First-principles data

Within r2SCAN shifted to the HSE06 gap, rhombohedral GaAsO₃ [R3m, #160] is found to have a threshold energy for direct absorption of 1 per micrometer of 5.57 eV, a calculated absorption onset energy minus bandgap of 1.14 eV, a threshold energy for direct absorption of 10 per micrometer of 6.30 eV, a direct contribution to the absorption coefficient at 589 nm of 0.00 per μm and a theoretical maximum power conversion efficiency of a 0.5 μm thick solar cell from direct absorption of 0.0 %.

Within r2SCAN shifted to the HSE06 gap, rhombohedral TeO₃ [R-3c, #167] is found to have a threshold energy for direct absorption of 1 per micrometer of 3.37 eV, a calculated absorption onset energy minus bandgap of 0.43 eV, a threshold energy for direct absorption of 10 per micrometer of 4.01 eV, a direct contribution to the absorption coefficient at 589 nm of 0.00 per μm and a theoretical maximum power conversion efficiency of a 0.5 μm thick solar cell from direct absorption of 2.1 %.

Within r2SCAN+rVV10 shifted to the HSE06 gap, rhombohedral ordered Cs₀.₅Rb₀.₁₂₅K₀.₃₇₅Br [R-3m, #166] is found to have a threshold energy for direct absorption of 1 per micrometer of 5.55 eV, a calculated absorption onset energy minus bandgap of 0.02 eV, a threshold energy for direct absorption of 10 per micrometer of 6.30 eV, a direct contribution to the absorption coefficient at 589 nm of 0.00 per μm and a theoretical maximum power conversion efficiency of a 0.5 μm thick solar cell from direct absorption of 0.0 %.

orthorhombic C₅H₄BrNO [Pna2₁, #33] was studied in r2SCAN+rVV10 shifted to the HSE06 gap, where its threshold energy for direct absorption of 1 per micrometer equals 4.46 eV, its calculated absorption onset energy minus bandgap equals 0.01 eV, its threshold energy for direct absorption of 10 per micrometer equals 4.47 eV, its direct contribution to the absorption coefficient at 589 nm equals 0.00 per μm and its theoretical maximum power conversion efficiency of a 0.5 μm thick solar cell from direct absorption equals 0.0 %.

triclinic C₈H₅ClN₂O₆ [P-1, #2] was studied in r2SCAN+rVV10 shifted to the HSE06 gap, where its threshold energy for direct absorption of 1 per micrometer equals 3.89 eV, its calculated absorption onset energy minus bandgap equals 0.02 eV, its threshold energy for direct absorption of 10 per micrometer equals 3.96 eV, its direct contribution to the absorption coefficient at 589 nm equals 0.00 per μm and its theoretical maximum power conversion efficiency of a 0.5 μm thick solar cell from direct absorption equals 0.1 %.

monoclinic Al₂VBr₈ [C2/m, #12] was studied in r2SCAN+U+rVV10 shifted to the HSE06 gap, where its threshold energy for direct absorption of 1 per micrometer equals 5.17 eV, its calculated absorption onset energy minus bandgap equals 1.05 eV, its threshold energy for direct absorption of 10 per micrometer equals 5.50 eV, its direct contribution to the absorption coefficient at 589 nm equals 0.00 per μm and its theoretical maximum power conversion efficiency of a 0.5 μm thick solar cell from direct absorption equals 0.0 %.

monoclinic CaVF₅ [C2/c, #15] was studied in r2SCAN+U shifted to the HSE06 gap, where its threshold energy for direct absorption of 1 per micrometer equals 6.29 eV, its calculated absorption onset energy minus bandgap equals 2.62 eV, its threshold energy for direct absorption of 10 per micrometer equals 6.34 eV, its direct contribution to the absorption coefficient at 589 nm equals 0.00 per μm and its theoretical maximum power conversion efficiency of a 0.5 μm thick solar cell from direct absorption equals 0.1 %.

NaPb2AlF8 [P-1] was studied in r2SCAN shifted to the HSE06 gap, where its threshold energy for direct absorption of 1 per micrometer equals 6.21 eV, its calculated absorption onset energy minus bandgap equals 0.16 eV, its threshold energy for direct absorption of 10 per micrometer equals 6.52 eV, its direct contribution to the absorption coefficient at 589 nm equals 0.00 per μm and its theoretical maximum power conversion efficiency of a 0.5 μm thick solar cell from direct absorption equals 0.0 %.

orthorhombic K₂CdI₂Br₂ [Ama2, #40] was studied in r2SCAN+rVV10 shifted to the HSE06 gap, where its threshold energy for direct absorption of 1 per micrometer equals 4.29 eV, its calculated absorption onset energy minus bandgap equals 0.03 eV, its threshold energy for direct absorption of 10 per micrometer equals 4.67 eV, its direct contribution to the absorption coefficient at 589 nm equals 0.00 per μm and its theoretical maximum power conversion efficiency of a 0.5 μm thick solar cell from direct absorption equals 0.0 %.

Within r2SCAN shifted to the HSE06 gap, Ra3SeO6 [R-3] is found to have a threshold energy for direct absorption of 1 per micrometer of 5.10 eV, a calculated absorption onset energy minus bandgap of 0.79 eV, a threshold energy for direct absorption of 10 per micrometer of 5.58 eV, a direct contribution to the absorption coefficient at 589 nm of 0.00 per μm and a theoretical maximum power conversion efficiency of a 0.5 μm thick solar cell from direct absorption of 0.0 %.

Within r2SCAN+U shifted to the HSE06 gap, FrZnVP6O18 [P1] is found to have a threshold energy for direct absorption of 1 per micrometer of 3.56 eV, a calculated absorption onset energy minus bandgap of 0.09 eV, a threshold energy for direct absorption of 10 per micrometer of 7.92 eV, a direct contribution to the absorption coefficient at 589 nm of 0.00 per μm and a theoretical maximum power conversion efficiency of a 0.5 μm thick solar cell from direct absorption of 0.2 %.

Within r2SCAN+U shifted to the HSE06 gap, La2CoPtO6 [R-3] is found to have a threshold energy for direct absorption of 1 per micrometer of 3.64 eV, a calculated absorption onset energy minus bandgap of 0.32 eV, a threshold energy for direct absorption of 10 per micrometer of 3.84 eV, a direct contribution to the absorption coefficient at 589 nm of 0.00 per μm and a theoretical maximum power conversion efficiency of a 0.5 μm thick solar cell from direct absorption of 0.7 %.